{"formula": "1T-hafnium disulfide", "sg": "P3̄m1, #164", "case": "cadmium-on-hafnium substitution (CdHf)", "xc": "HSE06", "shortest Cd–S bond length, q = 0 [angstrom]": 2.47, "displacement of Cd from the lattice site in charge state 0 [angstrom]": 0.57, "shortest Cd–S bond length, q = -1 [angstrom]": 2.61, "displacement of Cd from the lattice site in charge state -1 [angstrom]": 0.00, "shortest Cd–S bond length, q = -2 [angstrom]": 2.67, "displacement of Cd from the lattice site in charge state -2 [angstrom]": 0.01}